{"formula": "non-crystalline Ga-Zn oxide of metal composition Ga:Zn = 1:5", "case": "O atom (neighbours Zn at 1.82 Å (which has 3 O), Zn at 1.98 Å (4 O), Zn at 2.03 Å (4 O), Zn at 2.03 Å (4 O); 3.03 Å from the defect) at an O vacancy (charge +2; the missing O was bonded to 5 Zn; nearest metals Zn at 2.3 Å, Zn at 2.3 Å, Zn at 2.4 Å, Zn at 2.6 Å and Zn at 2.7 Å), smeared by 1 eV, energy axis anchored to the peak position measured for ZnO", "xc": "r²SCAN with a full core hole", "remark": "such values missed their lab check; a learned potential made the glass; includes a lasting rearrangement of the glass", "X-ray absorption onset E_onset at the O K edge (0.25 Mb criterion) [eV]": 532.16, "absorption-weighted mean photon energy ⟨E⟩ at the O K edge from 528 to 548 eV [eV]": 538.90, "O K-edge NEXAFS peak position (1st of 4) [eV]": 534.4, "O K-edge XAS peak position (peak 2 of 4) [eV]": 537.4, "energy position of peak 3 of 4 in the O K-edge absorption spectrum [eV]": 540.1, "photon energy of the 4th of 4 absorption maxima at the oxygen K edge [eV]": 543.9}
{"formula": "supported Fe_6 cluster on bare MgO(100)", "case": "most stable configuration found, no reaction with the surface", "xc": "rev-vdW-DF2", "remark": "the same calculation in r2SCAN+rVV10 missed its lab check; a larger cell may hold a lower, longer shape", "fragmentation energy into adsorbed clusters of 4 and 2 atoms [eV]": 3.09}
{"formula": "non-crystalline In-Zn oxide of metal composition In:Zn = 1:3", "case": "O atom (bonded to 1 In and 3 Zn; 3.84 Å from the defect) (the higher in coupling of 2 such) at an O vacancy (charge +2; the missing O was bonded to 4 Zn; nearest metals Zn at 2.2 Å, Zn at 2.4 Å, Zn at 2.5 Å, Zn at 2.8 Å and Zn at 3.5 Å)", "xc": "LAK on r²SCAN geometries", "remark": "such values missed their lab check; a learned potential made the glass; the sign means little, as η is near 1", "¹⁷O quadrupolar coupling constant C_Q [MHz]": -2.24}
{"formula": "InAlP2 (P-4m2) with Be on 3.12% of the Al sites (3.4×10²⁰ cm⁻³)", "case": "ordered alloy, periodic array of neutral dopants, at the undoped r2SCAN lattice, no spin-orbit coupling", "xc": "DFT (r2SCAN)", "remark": "not checked against measurements", "energy of the conduction-band valley at fractional position 0.21 along the Γ→Z line relative to the conduction-band minimum, undoped host [eV]": 0.133, "doped-minus-undoped energy of the conduction valley at 0.21 of the way from Γ to Z relative to the conduction band edge [eV]": -0.006, "height of the R conduction valley above the conduction band minimum, undoped host [eV]": 0.264, "doping-induced change in the separation of the R conduction valley from the CB minimum [eV]": -0.016}
{"formula": "the gas-phase protolysis Pt(MeCp)(CH3)Cl2 + HCl → Pt(MeCp)Cl3 + CH4", "xc": "ωB97X-D3(BJ)", "R_Pt–C (reacting bond in reactant 1) [Å]": 2.05, "Mayer bond order (MBO) of the reactive Pt–C bond in the first reactant": 0.90, "Hirshfeld charge of Pt in the first reactant [e]": 0.50, "bond distance d(H–Cl) (reactant 2, reacting bond) [Å]": 1.28, "Mayer bond order of the reacting H-Cl bond in the second reactant": 0.99}
{"formula": "otherwise pristine mixed-dimer GaP(001)(2×4)", "case": "reaction AsH2C(CH3)3(g) + CH3* → AsHC(CH3)3* + CH4(g) (exchange with a surface group; the molecule's H atom bonds to the surface group's C atom, and the rest of the molecule stays on the surface) at a surface Ga atom, H on an adjacent P atom, 2.36 nm² surface cell", "xc": "HSE06-D3(BJ)//r²SCAN+rVV10", "remark": "its k-points omit Γ, so the gap may be too wide", "calculated thin-slab band gap including surface states before the reaction [eV]": 1.93, "highest occupied orbital energy E_HOMO of the unreacted slab (vacuum level at zero) [eV]": -5.00, "slab ε_LUMO referenced to the vacuum level (before reaction) [eV]": -3.07, "calculated band gap Eg of the thin slab with surface states at the transition-state geometry [eV]": 1.74, "calculated energy gap of the reacted thin slab including surface states once any gaseous product has left [eV]": 1.82, "slab HOMO energy vs. vacuum after reaction (any gas-phase product removed) [eV]": -4.95}
{"formula": "(CH₃)₃CNH₂* → CH₃C(CH₂)(CH₃)NH₂* + H* on Ru(0001) precovered with 0.6 cymene nm⁻²", "case": "1.59 nm² cell, cymene: p-cymene", "xc": "optB88-vdW//rev-vdW-DF2", "remark": "the same calculation in rev-vdW-DF2 missed its lab check on clean surfaces' barriers", "Ea from the adsorbed reactant [eV]": 0.78}
{"formula": "adsorbate-free Cu(110) surface", "case": "ordered monolayer of the amine C10H6F17N (R-NH2 → RNH2*, R = 1H,1H,2H,2H-perfluorodecyl)", "xc": "rev-vdW-DF2", "remark": "this kind of calculation missed its lab check", "most stable coverage by energy per molecule (among 2.79, 3.19 and 3.72) [molecules/nm²]": 3.72}
{"formula": "Nb on W's site beside P on Se's site in free-standing monolayer 2H-WSe₂", "xc": "hybrid DFT (HSE06)", "remark": "depends on the cell's size; a lower bound, as the guest's own compounds aren't counted; not checked against measurements", "formation energy when neutral (W-rich, with Nb from bcc Nb and P from black P) [eV]": -0.23, "formation energy when neutral (Se-rich, with Nb from bcc Nb and P from black P) [eV]": -1.20}
{"formula": "gaseous BBr", "case": "name: boron monobromide", "xc": "binary-encounter-Bethe (BEB) theory on G0W0 levels//ωB97X-D3(BJ)", "remark": "not checked against measurements", "electron-impact total ionization cross section (TICS) at 10 eV [Å²]": 0.00147, "electron-impact total ionization cross section (TICS) at 12 eV [Å²]": 0.316, "electron-impact total ionization cross section (TICS) at 15 eV [Å²]": 1.27, "electron-impact total ionization cross section (TICS) at 20 eV [Å²]": 2.84, "electron-impact total ionization cross section (TICS) at 30 eV [Å²]": 4.76, "electron-impact total ionization cross section (TICS) at 50 eV [Å²]": 6.02}
{"formula": "cleavage of the Ge–Si bond by HF in water for the Ge(OH)F₂-SiH₃ cluster model of SiGe", "case": "explicit solvation by 3 further H2O, 1 mol dm⁻³ etchant, by an associative mechanism", "xc": "ωB97M-V/SMD//B3LYP-D4", "remark": "this method missed its lab check; in ωB97M-V/SMD it lies below a neighboring minimum, so is no barrier from that side", "relative Gibbs energy of TS1 (Ge-F bond forming and H transfer, 25 °C, separated reactants taken as zero) [kJ/mol]": 22.0}
{"formula": "the reaction AlCpCl2* → AlCl2* + (Cp)* on Al-terminated NiAl(100)", "xc": "RPBE//rev-vdW-DF2", "remark": "this method puts whole depositions too far uphill; an adsorbate's ring lies on the surface, and has nearly left its metal", "surface reaction energy ΔE, each adsorbate in its own cell [eV]": -0.60}
{"formula": "bare monoclinic HfO2(001)", "case": "surface Hf atom (bonded to 5 O, and to F and Xe of the adsorbate; 1.0 Å below the adsorbate-free surface's top heavy atom) beside reacted XeF2 (split into Xe (on Hf) and 2 × F (on Hf)), coverage 0.95 per nm²", "xc": "PBEsol ΔSCF on r²SCAN+rVV10 geometries", "remark": "its lab check passed, but had no case like this; the surface is metastable, as it has a lower form; its calibration, in a metal, may not carry over; other products may be lower; less sure for a transition metal in a compound", "Hf 4f7/2 binding energy (referenced to the vacuum level of the adsorbate-free surface, calibrated to one measured line) [eV]": 21.99}
{"formula": "IGZO (InGaZnO₄)", "sg": "P2/m", "case": "complex of Mg incorporated on the Zn sublattice and N incorporated on the O sublattice, cation-ordered structure, O site coordinated by 2 Ga + 2 Zn, average distance 1.99 Å, total magnetic moment 2 μB for q = +3 and 1 μB for q = +2, metastable configuration for q = +3", "xc": "HISS", "remark": "one charge is never the lowest (negative U); the pair isn't bound at some charges; such barriers missed their lab check, and real ones can be far lower", "classical electron-capture energy barrier from the crossing of the configuration-coordinate curves, initial charge +3 [eV]": 0.14, "ΔEb for e⁻ capture (Marcus), initial charge state +3 [eV]": 0.17, "classical thermal barrier for hole capture from the 1D configuration-coordinate model, starting charge state +2 [eV]": 0.01, "Marcus-theory energy barrier to hole capture, initial charge +2 [eV]": 0.01}
{"formula": "zirconium disilicide (ZrSi₂)", "sg": "Cmcm", "case": "isolated 4.71 nm thick (010) slab, 31-atomic-layer slab, Si-terminated on both sides, unrelaxed spacing of 2.14 Å to the subsurface Zr layer", "xc": "DFT (r2SCAN)", "relaxed d_1,2 (top layer = 1) [Å]": 2.234, "relaxed d_2,3 (top layer = 1) [Å]": 0.658, "relaxed d_3,4 (top layer = 1) [Å]": 1.586}
{"formula": "indium phosphide (InP)", "case": "Ru incorporated on the In sublattice, lowest-energy structure taken separately for each charge", "xc": "DD-r²SCAN", "remark": "the spin is unsure", "(0/−) charge transition level above the VBM [eV]": 1.31, "pressure derivative of the (0/-1) level position above the valence-band maximum [meV/GPa]": 10, "pressure dependence of the (0/-1) level depth below EC, d(EC − ET)/dP [meV/GPa]": 78}
{"formula": "β-Si₃N₄(0001) with a mixed termination of 6.0 NH and 6.0 F per nm²", "case": "etch step (*N)2SiF2 + CF4(g) → (*N)SiF3 + *N(CF3) (CF4 breaking the Si-N back bond; once the site has reacted with 1 HF; the site also has a dative bond to *NH2), 1.50 nm² supercell", "xc": "transition-state theory on HSE06-D3(BJ)//r²SCAN+rVV10", "remark": "r2SCAN+rVV10 missed its lab check on barriers", "log10 of the rate of passage through the TS in s⁻¹ per free site from the gas-phase reactant at 1 Torr and 25 °C": -60.0, "log10 of the rate of passage through the TS in s⁻¹ per free site from the gas-phase reactant at 1 Torr and 250 °C": -33.7, "log10 of the rate of passage through the TS in s⁻¹ per free site from the gas-phase reactant at 1 Torr and 600 °C": -19.5, "log₁₀ of the surface reaction rate constant k (s⁻¹) from the adsorbed state at 25 °C": -51.6}
{"formula": "non-crystalline Ga-Zn oxide of metal composition Ga:Zn = 5:1", "case": "Ga atom (bonded to 6 O; 3.33 Å from the defect) at an O vacancy holding two H (charge 0; as two H on metals; the missing O was bonded to 3 Ga; nearest metals Ga at 1.7 Å, Ga at 1.9 Å, Ga at 2.0 Å, Ga at 3.2 Å and Zn at 3.2 Å)", "xc": "HSE06 on r²SCAN geometries", "remark": "such values missed their lab check; a learned potential made the glass; includes a lasting rearrangement of the glass", "⁷¹Ga C_Q [MHz]": 22.7}
{"formula": "aluminum nitride (AlN)", "case": "complex of Hf incorporated on the Al sublattice and a N self-interstitial, lowest-energy structure taken separately for each charge", "xc": "DFT (r2SCAN)", "remark": "not checked against measurements", "(+/0) charge transition level above the VBM [eV]": 1.30, "pressure derivative of the (+1/0) level position above the valence-band maximum [meV/GPa]": -4, "pressure dependence of the (+1/0) level depth below EC, d(EC − ET)/dP [meV/GPa]": 46}
{"formula": "clean (111) surface of Pt", "case": "reaction C5H5* → C5H4* + H* (ligand's decomposition on a metal; following CpH → C5H5* + H), surface cell area 1.07 nm²", "xc": "rev-vdW-DF2//r²SCAN+rVV10", "remark": "its electronic state is in doubt", "Ea [eV]": 1.41, "energy barrier of the reverse step [eV]": 0.43}
{"formula": "O-covered (7.7 per nm²) rearranged C54-TiSi₂(001), starting from the bare surface", "case": "removal of one surface atom as SiO(g), surface unit cell of 1.57 nm²", "xc": "rev-vdW-DF2//r²SCAN+rVV10", "remark": "not checked against measurements; a rebuilt layer, which a real surface needn't reach; an upper bound; r2SCAN+rVV10's magnetism here may be an artefact", "E_rem, lowest value among the sites found, any ligands sourced from the surface [eV]": 3.47}
{"formula": "attack of aqueous F⁻ that breaks the Si–Si bond of the SiGe cluster model Si(OH)₃-Si(GeH₃)₃", "case": "explicit solvation by 3 further H2O, 1 mol dm⁻³ etchant, by an associative mechanism", "xc": "ωB97M-V/C-PCM//B3LYP-D4", "remark": "this method missed its lab check", "largest free energy barrier at 25 °C measured from the reactants or any preceding minimum [kJ/mol]": 40.0, "log10 of the pseudo-first-order Eyring rate constant per bond in s⁻¹ at 25 °C and 1 mol/L etchant": 5.8}
{"formula": "(Li, P)-codoped GaN in the rocksalt structure (12.5% and 12.5% of cation sites, respectively)", "case": "unstressed, disorder represented by a single Ga₃₆Li₆P₆N₄₈ quasirandom cell", "xc": "r²SCAN+rVV10", "CN_eff(N)": 4.9, "average bond distance of N to its bonded neighbors [Å]": 2.018}
{"formula": "bare tetragonal SrTiO3(001), TiO2-ended", "case": "ordered monolayer of the sulfonic acid C6H6O3S (R-SO3H → RSO3* + H*, R = phenyl, H* on a surface anion)", "xc": "optB88-vdW on rev-vdW-DF2 geometries", "remark": "not checked against measurements; a small difference, which magnifies errors", "reaction energy per additional molecule as coverage goes from 2.20 to 3.30 nm⁻² (negative if favourable) [eV]": -3.2, "reaction energy per additional molecule as coverage goes from 3.30 to 4.95 nm⁻² (negative if favourable) [eV]": -1.0}